Computed values

Task: estimate the r²SCAN result for RuCoSi2 (ruthenium cobalt silicide) [P21, #4].
Answer: density of electronic states g(E) within roughly 0.2 eV on either side of the Fermi level 0.102 states/eV per atom, degree of spin polarisation around EF 25.47 % and largest atomic spin magnetic moment 0.983 μ_B

Q: What does GGA-PBEsol give for the (11-20) surface plane of Sc-Cu-Ga compound Sc2CuGa3 [P3m1, #156] (6.3 Å film)?
A: The density of electronic states g(E) within roughly 0.2 eV on either side of the Fermi level is 0.851 states/eV per atom.

Task: estimate the GGA-PBEsol result for the (010) surface of MoIr5 [C2/m] (5.8 Å film).
Answer: density of electronic states g(E) within roughly 0.2 eV on either side of the Fermi level 1.157 states/eV per atom

Task: estimate the HSE06 result for the (1 1 0) surface plane of Ni-Ag compound NiAg8 [I4/mmm, #139] (6.0 Å film).
Answer: density of electronic states g(E) within roughly 0.2 eV on either side of the Fermi level 0.303 states/eV per atom